At the DFT-r2SCAN level, Ga2Ag5Mg4 (C2/m) shows an electrons per atom (filled shells, Ag 4d) of 9.8, a band centre from the Fermi level (filled shells, Ag 4d) of -5.48 eV, an electrons per atom (filled shells, Ga 4s) of 1.6, a band centre from the Fermi level (filled shells, Ga 4s) of -6.37 eV, an electrons per atom (filled shells, Ga 4p) of 3.1 and a band centre from the Fermi level (filled shells, Ga 4p) of -3.10 eV.
According to DFT-r2SCAN, MgAg4Sn (Cmmm) has an electrons per atom (filled shells, Ag 4d) of 9.9, a band centre from the Fermi level (filled shells, Ag 4d) of -5.12 eV, an electrons per atom (filled shells, Sn 5s) of 1.7, a band centre from the Fermi level (filled shells, Sn 5s) of -7.63 eV, an electrons per atom (filled shells, Sn 5p) of 3.6 and a band centre from the Fermi level (filled shells, Sn 5p) of -3.25 eV.